Computed values

Ti2CN (I41/amd, tetragonal), vacancy-assisted Mg migration, ordered compound, not a random alloy, X_Ti–V_Ti pair (X = migrating atom) by optB86b-vdW on r2SCAN geometries (remark: the same calculation in r2SCAN missed its lab check) → activation energy of diffusion at a fixed vacancy concentration 4.44 eV
rhodium aluminide (RhAl) (Pm-3m, cubic), vacancy-assisted Ni migration, substitutional on the Al site, paired with V_Al by RPBE on r2SCAN geometries (remark: not checked against measurements; activation energies built on it missed their lab check) → barrier to long-range 3D migration 2.56 eV, highest saddle-point energy for solute jumps, relative to the most stable solute–vacancy pair 2.56 eV
pseudomorphic Si0.5Ge0.5 on Si(001), Ge atom (bonded to 3 Si at 2.38 to 2.40 Å and 1 Ge at 2.43 Å; 3.8 Å from the defect's centre; 0.7 Å into the Si0.5Ge0.5 from the interface) at a Ge vacancy (charge 0; 3.5 Å into the Si0.5Ge0.5 from the interface) in a stack by r2SCAN ΔSCF on HSE06 geometries (remark: atoms' shifts narrowly missed their lab check; one small model of the interface) → Ge 2p core-level shift relative to the same atom in the defect-free structure -0.12 eV
water-solvated [Cu(H2PO2)(H2O)2] complex, T-shaped, singlet, ligand bound by 1 O; ligand, in any protonation state: hypophosphite by ωB97M-V/SMD//B3LYP-D4 with 12 explicit outer waters → sum of IAO charges on the outer-shell water molecules -0.05 e
free-standing (111) slab of polar orthorhombic (Pca21) ZrO2 with 6 cation layers, P ∥ c, 1×2 lateral cell, 2 OH⁻ on the positive end and 2 H⁺ on the negative end, 1 Zr replaced by Si per 92 Å² cell, dopants in the central layers by one-shot HSE06 on r2SCAN+rVV10 orbitals and geometries (remark: not checked against measurements; sensitive to the arrangement of H; the k-mesh can miss a band edge) → IE (positive polar face) 6.92 eV, IE of the P⁻ face 7.06 eV, electron affinity of the positive polar surface 1.61 eV, electron affinity of the negative polar surface 1.75 eV, computed band gap (counting any surface states) 5.31 eV
β-phase Si3N4(0001) with F at 6.0 per nm² and NH at 6.0 per nm², one impact of a neutral 25 eV Ar atom, incidence normal to the surface, impact site 0.1 Å from the uppermost Si atom, passing 0.93 Å from F sitting 1.1 Å above the top and 0.10 Å from Si sitting 0.1 Å below the top, target at 0 K, taken at the strongest force on the projectile by RPBE on r2SCAN geometries (remark: not checked against measurements; one trajectory, not a mean) → potential energy change ΔE_pot from the resting slab and far-off projectile 7.22 eV
a-GaZnO (Ga:Zn = 1:1), Ga atom (bonded to 4 O; 3.83 Å from the defect) at an O vacancy holding one H (charge -1; as H on metal; the missing O was bonded to 1 Ga and 2 Zn; nearest metals Zn at 1.5 Å, Zn at 2.1 Å, Ga at 2.7 Å, Ga at 2.9 Å and Ga at 3.4 Å) by HSE06 on r2SCAN geometries (remark: such values missed their lab check; a learned potential made the glass; metals trap two of the electrons) → C_Q (e²qQ/h) of ⁷¹Ga 15.7 MHz
the reaction Al(C2H5)3* → Al(C2H5)2* + C2H5* on Al-terminated θ-CuAl2(001) precovered with 6.2 I per nm², 1.46 nm² cell by RPBE//rev-vdW-DF2 → apparent activation energy relative to the gas-phase reactant 2.17 eV